First-principles data

ordered Ta₀.₅Nb₀.₅NiPt (Pmm2) by MS-PBEl (remark: doubtful: it includes the strain energy of another functional's geometry) → energy relative to the composition-weighted average of NbNiPt and TaNiPt in their Pmmn forms 1.378 meV/atom